α-CsSO2F; an optimally tuned hybrid (PBE-based); tuned share of exact exchange at short range: 48.2 %; spread of the Wannier function that it's tuned on: 3.10 Å²
Zn3Al2Te6 in R3; an optimally tuned hybrid (PBE-based); tuned share of exact exchange at short range: 35.4 %; spread of the Wannier function that it's tuned on: 3.41 Å²
SrBiS2F in P4/nmm; an optimally tuned hybrid (PBE-based); tuned share of exact exchange at short range: 28.8 %; spread of the Wannier function that it's tuned on: 2.28 Å²
PbFCl-type LaSF; an optimally tuned hybrid (PBE-based); tuned share of exact exchange at short range: 28.5 %; spread of the Wannier function that it's tuned on: 3.26 Å²